Calculated properties

r2SCAN run on F diffusion along the coincidence interface of Rh(111) with bcc Ta(110), matched at 6:5 surface cells, rotated by 19.5°, Ta strained by -0.4% and -2.4% (remark: this method missed its lab check; an idealized interface; metastable, as the host can rebuild around the defect) finished: activation energy for migration of the F–vacancy pair on Rh sites along [1-21] = 1.46 eV